Calculated properties

HSE06 on r2SCAN geometries gives an In atom (bonded to 6 O; 2.71 Å from the defect) at interstitial H (charge +1; as a hydroxyl; nearest metals In at 2.5 Å, In at 2.6 Å, In at 2.7 Å, In at 2.9 Å and In at 3.1 Å) in amorphous In-Ga-Zn oxide (In:Ga:Zn = 10:1:1) (remark: such values missed their lab check, which had only other elements; a learned potential made the glass; includes a lasting rearrangement of the glass) a quadrupole coupling constant C_Q of ¹¹⁵In of -339 MHz.

r²SCAN gives an In atom (bonded to 4 O; 2.48 Å from the defect) at interstitial H (charge +1; as a hydroxyl; nearest metals Zn at 2.4 Å, In at 2.5 Å, In at 2.7 Å, In at 2.7 Å and Zn at 3.6 Å) in low-density amorphous InGaZnO4 (5.24 g/cm³) (remark: such values missed their lab check, which had only other elements; a learned potential made the glass) a quadrupole coupling constant C_Q of ¹¹⁵In of 287 MHz and a quadrupolar asymmetry parameter ηQ of 0.45.

r²SCAN gives an In atom (bonded to 6 O; 3.57 Å from the defect) at an O vacancy holding one H (charge +1; as H on metal; the missing O was bonded to 1 In and 2 Ga; nearest metals Ga at 2.0 Å, In at 2.0 Å, Ga at 2.4 Å, Ga at 3.5 Å and Zn at 3.5 Å) in amorphous InGaZnO_x (In/Ga/Zn molar ratio 2/3/1) (remark: such values missed their lab check, which had only other elements; a learned potential made the glass; the sign means little, as η is near 1) a quadrupole coupling constant C_Q of ¹¹⁵In of -113 MHz and a quadrupolar asymmetry parameter ηQ of 0.92.

HSE06 on r2SCAN geometries predicts that an In atom (bonded to 5 O at 2.07 to 2.26 Å) in amorphous InGaZnO_x (In/Ga/Zn molar ratio 3/1/1) (non-defective cell, melt-quench realization 1) (remark: such values missed their lab check, which had only other elements; a learned potential made the glass) has a quadrupole coupling constant C_Q of ¹¹⁵In of 191 MHz.

r2SCAN with semicore states gives an In atom (bonded to 5 O at 2.04 to 2.23 Å) in amorphous InGaZnO_x (In/Ga/Zn molar ratio 2/1/1) (non-defective cell, melt-quench realization 1) (remark: such values missed their lab check, which had only other elements; a learned potential made the glass) a quadrupole coupling constant C_Q of ¹¹⁵In of 206 MHz.

LAK on r2SCAN geometries gives an In atom (bonded to 4 O; 3.42 Å from the defect) at interstitial H (charge -1; as H on metal; nearest metals Zn at 1.9 Å, In at 2.0 Å, In at 2.2 Å, Zn at 3.2 Å and Ga at 3.3 Å) in amorphous InGaZnO_x (In/Ga/Zn molar ratio 5/1/6) (remark: such values missed their lab check, which had only other elements; a learned potential made the glass; usually not the lowest form at this charge) a quadrupole coupling constant C_Q of ¹¹⁵In of 149 MHz.

LAK on r2SCAN geometries predicts that an In atom (bonded to 6 O; 3.83 Å from the defect) at an O vacancy (charge 0; the missing O was bonded to 3 In and 1 Zn; nearest metals In at 1.9 Å, In at 2.0 Å, In at 2.4 Å, Zn at 2.7 Å and Ga at 3.6 Å) in amorphous InGaZnO_x (In/Ga/Zn molar ratio 4/1/1) (remark: such values missed their lab check, which had only other elements; a learned potential made the glass; it may ionize in a larger cell) has a quadrupole coupling constant C_Q of ¹¹⁵In of 181 MHz.

LAK on r2SCAN geometries predicts that an In atom (bonded to 6 O; 3.02 Å from the defect) at interstitial H (charge -1; as H on metal; nearest metals In at 1.8 Å, In at 2.2 Å, In at 2.5 Å, In at 3.0 Å and In at 3.2 Å) in In-Ga-O in the amorphous phase (In:Ga at. ratio 2:1) (remark: such values missed their lab check, which had only other elements; a learned potential made the glass; usually not the lowest form at this charge; includes a lasting rearrangement of the glass) has a quadrupole coupling constant C_Q of ¹¹⁵In of 135 MHz.

HSE06 on r2SCAN geometries gives an In atom (bonded to 5 O; 3.41 Å from the defect) at an O vacancy holding one H (charge +1; as H on metal; the missing O was bonded to 1 In and 2 Ga; nearest metals Ga at 1.9 Å, In at 2.0 Å, Ga at 2.9 Å, In at 3.1 Å and Zn at 3.3 Å) in amorphous InGaZnO_x (In/Ga/Zn molar ratio 1/2/1) (remark: such values missed their lab check, which had only other elements; a learned potential made the glass; includes a lasting rearrangement of the glass) a quadrupole coupling constant C_Q of ¹¹⁵In of 182 MHz.

LAK on r2SCAN geometries predicts that an In atom (bonded to 5 O; to 6 O without the defect; 3.29 Å from the defect) at interstitial H (charge -1; as a hydroxyl; nearest metals Ga at 2.4 Å, Zn at 2.4 Å, Ga at 2.6 Å, In at 2.8 Å and Zn at 2.9 Å) in amorphous InGaZnO_x (In/Ga/Zn molar ratio 2/2/1) (remark: such values missed their lab check, which had only other elements; a learned potential made the glass; it may ionize in a larger cell; metals trap two of the electrons, and in HSE06 such forms are almost never as stable as charge +1) has a quadrupole coupling constant C_Q of ¹¹⁵In of 270 MHz.

LAK on r2SCAN geometries predicts that an In atom (bonded to 6 O at 2.09 to 2.33 Å) in amorphous In-Ga-Zn oxide (In:Ga:Zn = 2:1:2) (defect-free, quenched sample 2) (remark: such values missed their lab check, which had only other elements; a learned potential made the glass) has a quadrupole coupling constant C_Q of ¹¹⁵In of -199 MHz.

LAK on r2SCAN geometries gives an In atom (with a share of the trapped electrons; neighbours O at 2.08, 2.13 and 2.17 Å; nearest metal In at 2.84 Å; 1.72 Å from the defect) at an O vacancy (charge 0; the missing O was bonded to 2 In and 2 Zn; nearest metals In at 1.7 Å, In at 2.2 Å, Zn at 2.2 Å, Zn at 2.6 Å and In at 3.4 Å) in amorphous InGaZnO_x (In/Ga/Zn molar ratio 4/2/3) (remark: such values missed their lab check, which had only other elements; a learned potential made the glass) a quadrupole coupling constant C_Q of ¹¹⁵In of -223 MHz and a quadrupolar asymmetry parameter ηQ of 0.49.

LAK on r2SCAN geometries predicts that an In atom (bonded to 6 O; 3.74 Å from the defect) at an O vacancy holding two H (charge 0; as two H on metals; the missing O was bonded to 1 In and 2 Ga; nearest metals Ga at 1.9 Å, Ga at 2.0 Å, In at 2.2 Å, In at 3.2 Å and Ga at 3.2 Å) in In-Ga-O in the amorphous phase (In:Ga at. ratio 1:1) (remark: such values missed their lab check, which had only other elements; a learned potential made the glass) has a quadrupole coupling constant C_Q of ¹¹⁵In of -163 MHz.

r2SCAN with semicore states predicts that an In atom (bonded to 6 O at 2.17 to 2.28 Å) in amorphous In-Ga-Zn oxide (In:Ga:Zn = 3:1:2) (defect-free, quenched sample 7) (remark: such values missed their lab check, which had only other elements; a learned potential made the glass) has a quadrupole coupling constant C_Q of ¹¹⁵In of -86 MHz.

HSE06 on r2SCAN geometries gives an In atom (neighbours O at 2.08, 2.09, 2.14, 2.18 and 2.20 Å; nearest metal In at 3.16 Å; 2.32 Å from the defect) at an O vacancy (charge +2; the missing O was bonded to 4 In; nearest metals In at 2.3 Å, In at 2.5 Å, In at 2.5 Å, In at 2.6 Å and In at 3.1 Å) in glassy In2O3 (remark: such values missed their lab check, which had only other elements; a learned potential made the glass) a quadrupole coupling constant C_Q of ¹¹⁵In of -217 MHz and a quadrupolar asymmetry parameter ηQ of 0.60.

HSE06 on r2SCAN geometries predicts that an In atom (with a share of the trapped electrons; neighbours O at 2.12, 2.15, 2.20 and 2.33 Å; nearest metal In at 2.95 Å; 5.94 Å from the defect) at interstitial H (charge -1; as a hydroxyl; nearest metals Zn at 2.2 Å, Zn at 2.4 Å, In at 2.6 Å, In at 2.6 Å and In at 2.7 Å) in In-Zn-O in the amorphous phase (In:Zn at. ratio 1:1) (remark: such values missed their lab check, which had only other elements; a learned potential made the glass; metals trap two of the electrons, and in HSE06 such forms are almost never as stable as charge +1; includes a lasting rearrangement of the glass) has a quadrupole coupling constant C_Q of ¹¹⁵In of -110 MHz and a quadrupolar asymmetry parameter ηQ of 0.49.

HSE06 on r2SCAN geometries predicts that an In atom (bonded to 5 O at 2.09 to 2.19 Å) in amorphous InGaZnO_x (In/Ga/Zn molar ratio 1/1/4) (non-defective cell, melt-quench realization 4) (remark: such values missed their lab check, which had only other elements; a learned potential made the glass) has a quadrupole coupling constant C_Q of ¹¹⁵In of 318 MHz.

r²SCAN predicts that an In atom (bonded to 5 O; 3.77 Å from the defect) at interstitial H (charge -1; as H on metal; nearest metals Zn at 1.6 Å, Zn at 1.7 Å, Zn at 2.6 Å, Zn at 2.6 Å and Zn at 2.8 Å) in amorphous In-Zn oxide (In:Zn = 1:3) (remark: such values missed their lab check, which had only other elements; a learned potential made the glass; usually not the lowest form at this charge; includes a lasting rearrangement of the glass) has a quadrupole coupling constant C_Q of ¹¹⁵In of -236 MHz and a quadrupolar asymmetry parameter ηQ of 0.40.

HSE06 on r2SCAN geometries gives an In atom (bonded to 5 O and 1 H; to 6 O without the defect; 2.22 Å from the defect) at an O vacancy holding one H (charge +1; as H on metal; the missing O was bonded to 3 In and 1 Ga; nearest metals Ga at 1.8 Å, In at 2.2 Å, In at 2.3 Å, In at 2.3 Å and In at 3.4 Å) in amorphous InGaZnO_x (In/Ga/Zn molar ratio 5/1/3) (remark: such values missed their lab check, which had only other elements; a learned potential made the glass) a quadrupole coupling constant C_Q of ¹¹⁵In of 276 MHz.

LAK on r2SCAN geometries gives an In atom (bonded to 5 O at 2.07 to 2.26 Å) in amorphous In-Zn oxide (In:Zn = 5:1) (defect-free, quenched sample 2) (remark: such values missed their lab check, which had only other elements; a learned potential made the glass) a quadrupole coupling constant C_Q of ¹¹⁵In of -188 MHz.